1. bare amorphous InGaZnO4 substrate, F atom (bonded to 2 Zn of the surface) of reacted ClF3 (split into ClF2 (on In and O) and F (on Zn)), adsorbed at a surface density of 0.86 × 10¹⁴ per cm²: HSE06 ΔSCF on r²SCAN+rVV10 geometries (remark: not checked against measurements; one small patch, and a learned potential made the glass; other products may be lower) F 1s binding energy shift relative to the average over inequivalent F atoms bonded to Cl in gas-phase ClF3 -3.36 eV